## tetragonal Ge2W (space group I4/mmm)
r2SCAN-L results
volume per atom: 15.3 A^3/atom

## cubic FeLiSnTa (space group F-43m)
r2SCAN results
harmonic mean of the directional hole effective masses: 0.848 m0